{"compound": "CdMg₃SSe₃", "space_group": "R3m, No. 160", "method": "DFT-LDA", "lowest zone-center optical phonon frequency (negative if imaginary) [cm^-1]": 59.38, "ε∞ (isotropic average)": 5.172, "long-wavelength refractive index n∞ averaged over polarisation directions": 2.274, "extraordinary minus ordinary refractive index": -0.018}
{"compound": "TaSbO5", "space_group": "Pmc21", "method": "GGA-PBEsol", "lowest zone-center optical phonon frequency (negative if imaginary) [cm^-1]": 26.36}
{"compound": "TiMoAl₂", "space_group": "P4/mmm, No. 123", "method": "GGA-PBE", "lowest zone-center optical phonon frequency (negative if imaginary) [cm^-1]": 124.3}
{"compound": "gamma-zirconium monohydride", "space_group": "P4₂/mmc, No. 131", "system": "at 12 GPa", "method": "PET-OMat-S (machine-learned potential)", "lowest zone-center optical phonon frequency (negative if imaginary) [cm^-1]": 170.1}
{"compound": "CsCd₄As₃", "space_group": "P4/mmm, No. 123", "method": "r²SCAN", "lowest zone-center optical phonon frequency (negative if imaginary) [cm^-1]": 39.94}
{"compound": "sinoite (disilicon dinitride oxide)", "method": "GGA-PBEsol", "lowest zone-center optical phonon frequency (negative if imaginary) [cm^-1]": 177.9}
{"compound": "selenium disulphide", "space_group": "C2, No. 5", "system": "+2% biaxial strain in the (010) plane", "method": "PBE+D3(BJ)", "lowest zone-center optical phonon frequency (negative if imaginary) [cm^-1]": 81.23, "ε∞ (isotropic average)": 9.006}
{"compound": "plumbous oxide", "system": "nanosheet", "method": "r²SCAN", "lowest zone-center optical phonon frequency (negative if imaginary) [cm^-1]": 54.76}
{"compound": "GaBAsP", "space_group": "R3m, No. 160", "method": "r2SCAN+rVV10", "lowest zone-center optical phonon frequency (negative if imaginary) [cm^-1]": 105.0}
{"compound": "BaCaFeNbO₆", "space_group": "F4̄3m, No. 216", "method": "MACE-MPA-0 (machine-learned potential)", "lowest zone-center optical phonon frequency (negative if imaginary) [cm^-1]": -172.5}
{"compound": "LiBiZr₂O₆", "space_group": "C2/m, No. 12", "method": "MACE-MPA-0 (machine-learned potential)", "lowest zone-center optical phonon frequency (negative if imaginary) [cm^-1]": -104.2}
{"compound": "zinc-blende gallium monoarsenide", "space_group": "F4̄3m, No. 216", "system": "+3% biaxial strain in the (001) plane", "method": "Tersoff (force field)", "lowest zone-center optical phonon frequency (negative if imaginary) [cm^-1]": 324.1}
{"compound": "PbSi₅Ge₆", "space_group": "C2, No. 5", "method": "GGA-PBEsol", "lowest zone-center optical phonon frequency (negative if imaginary) [cm^-1]": 55.93}
{"compound": "MnCo₂", "space_group": "P3̄m1, No. 164", "method": "DFT-LDA", "lowest zone-center optical phonon frequency (negative if imaginary) [cm^-1]": 133.7}
{"compound": "In₂Ga₃P₅", "space_group": "C2, No. 5", "method": "PET-MAD-S 1.6+D3(BJ) (machine-learned potential)", "lowest zone-center optical phonon frequency (negative if imaginary) [cm^-1]": 89.70}
{"compound": "BAlAsSb", "space_group": "Pmm2, No. 25", "method": "PET-OMat-S (machine-learned potential)", "lowest zone-center optical phonon frequency (negative if imaginary) [cm^-1]": 96.95}
{"compound": "Cd₂AsBr", "space_group": "P3m1, No. 156", "method": "AM05", "lowest zone-center optical phonon frequency (negative if imaginary) [cm^-1]": 29.50}
{"compound": "ReO3-type tungstic oxide", "system": "-0.5% biaxial strain in the (001) plane", "method": "GGA-PBEsol", "remark": "doubtful", "lowest zone-center optical phonon frequency (negative if imaginary) [cm^-1]": -313.2}
{"compound": "Hf₂ZrTi₂N₅", "space_group": "R3m, No. 160", "method": "PET-OMat-S (machine-learned potential)", "lowest zone-center optical phonon frequency (negative if imaginary) [cm^-1]": 91.52}
{"compound": "Lu₂GaAlO₆", "space_group": "R3, No. 146", "system": "on the lattice of In2GaAlO6", "method": "MACE-MPA-0 (machine-learned potential)", "lowest zone-center optical phonon frequency (negative if imaginary) [cm^-1]": 127.1}
{"compound": "Cu2FeSn", "space_group": "Amm2", "method": "SevenNet-0 (machine-learned potential)", "lowest zone-center optical phonon frequency (negative if imaginary) [cm^-1]": 71.45}
{"compound": "PbTiO₂Se", "space_group": "P4/mmm, No. 123", "system": "on the lattice of PbTiO2S", "method": "GGA-PBE", "lowest zone-center optical phonon frequency (negative if imaginary) [cm^-1]": -299.8}
{"compound": "anti-Ruddlesden-Popper Sr₄Sb₂O", "space_group": "I4/mmm, No. 139", "system": "on the lattice of Sr4Bi2O", "method": "SevenNet-l3i5 (machine-learned potential)", "lowest zone-center optical phonon frequency (negative if imaginary) [cm^-1]": -92.84}
{"compound": "TiMoN₂", "space_group": "Pmm2, No. 25", "method": "GGA-PBEsol", "lowest zone-center optical phonon frequency (negative if imaginary) [cm^-1]": 258.7}
{"compound": "anatase-type zirconium oxide", "space_group": "I4₁/amd, No. 141", "system": "+3% uniaxial strain along [001], other dimensions held", "method": "GGA-PBEsol", "lowest zone-center optical phonon frequency (negative if imaginary) [cm^-1]": 128.9, "ε∞ (isotropic average)": 4.478, "long-wavelength refractive index n∞ averaged over polarisation directions": 2.116, "extraordinary minus ordinary refractive index": -0.044, "observed": "unstrained ZrO2 (baddeleyite, P21/c): size of the birefringence = 0.07 (single crystal, at 589 nm); unstrained ZrO2 (phase not stated): electronic permittivity = 4.8 (refractive index squared), refractive index = 2.19"}
{"compound": "NaLiNb₂O₄", "space_group": "P3̄m1, No. 164", "method": "GGA-PBE", "lowest zone-center optical phonon frequency (negative if imaginary) [cm^-1]": 69.11, "ε∞ (isotropic average)": 8.354, "long-wavelength refractive index n∞ averaged over polarisation directions": 2.890}
{"compound": "La₂MnAlO₆", "space_group": "P4/mmm, No. 123", "method": "PET-OMat-S (machine-learned potential)", "lowest zone-center optical phonon frequency (negative if imaginary) [cm^-1]": 57.87}
{"compound": "PdNiSi₂", "space_group": "Pmn2₁, No. 31", "method": "GGA-PBE", "lowest zone-center optical phonon frequency (negative if imaginary) [cm^-1]": 102.6}
{"compound": "YSc₂GaN₄", "space_group": "R3m, No. 160", "method": "PET-MAD-S 1.6 (machine-learned potential)", "lowest zone-center optical phonon frequency (negative if imaginary) [cm^-1]": 88.59}
{"compound": "Lu₂Ga₂AlN₅", "space_group": "I4mm, No. 107", "method": "MACE-MPA-0 (machine-learned potential)", "lowest zone-center optical phonon frequency (negative if imaginary) [cm^-1]": -284.1}
{"compound": "half-Heusler titanium cobalt antimonide", "system": "at 6 GPa", "method": "GGA-PBEsol", "lowest zone-center optical phonon frequency (negative if imaginary) [cm^-1]": 253.2}
{"compound": "CsGeCl3", "space_group": "Pm-3m", "system": "on the lattice of CsGeBr3", "method": "rev-vdW-DF2", "lowest zone-center optical phonon frequency (negative if imaginary) [cm^-1]": -170.9}